With r2SCAN+rVV10, we obtain for perovskite BaTiO<sub>3</sub> with 1 Mg substituting for Ti and 1 O vacancy per 8 formula units (lowest arrangement found, stress-free, space group Cm, pseudocubic axes a ≤ b ≤ c) (remark: not checked against measurements; the cell is polar, so this may be a frozen ferroelectric's response; includes local shifts around the defects) an ionic polarization from formal charges of 13.7 μC/cm². Calculations on Lu/Ta co-substituted rutile TiO<sub>2</sub> (1 Lu and 1 Ta per 16 f.u., each replacing one Ti) (lowest arrangement found, stress-free, space group Cm, the ideal rutile cell's axes a ≤ b) with DFT-LDA (remark: not checked against measurements; the rutile cell can't hold a distortion that may lower it; functionals disagree on how polar it is; the cell is polar, so this may be a frozen ferroelectric's response; undoped rutile TiO2 comes out much too soft; includes local shifts around the defects) yield an ionic polarization from formal charges of 1.2 μC/cm². With r2SCAN+rVV10, we obtain for a perovskite-type BaTiO<sub>3</sub>/BaZrO<sub>3</sub> superlattice with (110) interfaces (1 and 1 cation planes in turn, stress-free, space group P4mm, pseudocubic axes a ≤ b) (remark: not checked against measurements; the cell is polar, so this may be a frozen ferroelectric's response) an ionic polarization from formal charges of 16.2 μC/cm². Calculations on perovskite BaTiO<sub>3</sub>:Ca,Hf (2 Ca_Ba + 2 Hf_Ti per 8 f.u.) (one quasi-random cell, stress-free, space group Cm, pseudocubic axes a ≤ b ≤ c) with GGA-PBEsol (remark: not checked against measurements; the cell is polar, so this may be a frozen ferroelectric's response; its symmetry isn't settled; includes local shifts around the defects) yield an ionic polarization from formal charges of 31.4 μC/cm². With DFT-LDA, we obtain for an anatase cell of 16 TiO<sub>2</sub> units with 1 Dy and 1 Ta occupying Ti positions (lowest arrangement found, stress-free, space group P1, the ideal anatase cell's axes a ≤ b) (remark: not checked against measurements; the cell is polar, so this may be a frozen ferroelectric's response; includes local shifts around the defects) an ionic polarization from formal charges of 2.6 μC/cm². Calculations on an anatase cell of 16 TiO<sub>2</sub> units with 1 Gd and 1 Ta occupying Ti positions (lowest arrangement found, stress-free, space group P1, the ideal anatase cell's axes a ≤ b) with DFT-LDA (remark: not checked against measurements; the cell is polar, so this may be a frozen ferroelectric's response; includes local shifts around the defects) yield an ionic polarization from formal charges of 3.2 μC/cm². With DFT-LDA, we obtain for KTaO<sub>3</sub> (perovskite, 8 f.u. cell, 6 Nb in place of Ta) (one quasi-random cell, stress-free, space group Cm, pseudocubic axes a ≤ b ≤ c) (remark: not checked against measurements; the cell is polar, so this may be a frozen ferroelectric's response; one mode may be slightly unstable; the soft mode is very sensitive to the pseudopotentials; includes local shifts around the defects) an ionic polarization from formal charges of 15.1 μC/cm². With DFT-LDA, we obtain for a rutile TiO<sub>2</sub> supercell of 12 formula units containing 1 titanium vacancy and 4 V substituting for Ti (lowest arrangement found, stress-free, space group P1, the ideal rutile cell's axes a ≤ b) (remark: not checked against measurements; the cell is polar, so this may be a frozen ferroelectric's response; undoped rutile TiO2 comes out much too soft; includes local shifts around the defects) an ionic polarization from formal charges of 21.3 μC/cm².